First-principles data

Compound & Space group & Case & Method & Remark & Result \\
\hline
tetragonal La$_{14}$InSn & P4/mmm & neutral point defect V$_{\mathrm{La}}$ (site 1 of 5), 32 atoms per supercell & r²SCAN & - & average DOS within approximately ±0.4 eV of the Fermi level 1.366 states/eV per atom \\
rhombohedral YAgOSe & R$\bar{3}$m & point defect Cl$_{\mathrm{Se}}$, 1 out of 8 & GGA-PBEsol & doubtful: the moment doesn't fit the electron count, so bands are partly filled on this k-mesh & net spin magnetization integrated over the cell 0.554 Bohr magnetons; largest atomic spin magnetic moment 0.036 Bohr magnetons \\
tetragonal Lu$_5$ScIn$_2$O & I4mm & - & MACE-MPA-0 (machine-learned potential) & - & heat of formation -0.9 eV per atom \\
orthorhombic TiMo$_2$TaSi$_4$ & Pmm2 & neutral point defect V$_{\mathrm{Si}}$ (next to 4 Mo, 6 Si, 1 Ta and 1 Ti), 32 atoms per supercell & r²SCAN & - & mean outward NN displacement Δr around the defect -0.089 Å; largest host-atom relaxation distance 0.483 Å \\
SrY4Rh5 & P4/mmm & - & HSE & - & calculated band-gap energy 0.0 eV \\
rhombohedral Y$_8$PtSe$_3$S$_4$ & R$\bar{3}$m & neutral point defect S$_{\mathrm{Se}}$, supercell size: 32 atoms, reference: pure elements & GGA-PBEsol & - & formation energy -0.5 eV \\
TlCuZrSe3 & Cmcm & (110) surface, 3.7 Å film & GGA-PBEsol & - & CBM depth below vacuum 4.4 eV \\
orthorhombic Fe$_5$Pt$_4$Ni$_7$ & Pmmm & - & r²SCAN & - & average DOS within approximately ±0.4 eV of the Fermi level 0.635 states/eV per atom; spin polarisation near the Fermi level -58.89 %; VRH shear modulus G 94.23 GPa; isotropic Young's modulus in the Voigt–Reuss–Hill (VRH) scheme 245.9 GPa; largest atomic spin magnetic moment 3.372 Bohr magnetons; ν (Hill average) 0.305 \\